Q: What does hybrid DFT (HSE06) give for a pair made of P on the Si site and Cl on the C site in 4H-silicon carbide (4H polytype, charge +1, spin 1/2, on the hexagonal site of C and the hexagonal site of Si, about Cs symmetry, nucleus: P with 3 C at 1.81 Å and 3 Si at 2.47 Å, part of the defect, 4.25 Å from the atom with the most spin) (remark: rough, as it's sensitive to the k-mesh; the isotropic part lacks core polarization)?
A: The ³¹P A-tensor principal component of least magnitude is 6.50 MHz, the median-magnitude eigenvalue of A(³¹P) is 6.52 MHz and the ³¹P A-tensor principal component of greatest magnitude is 6.97 MHz.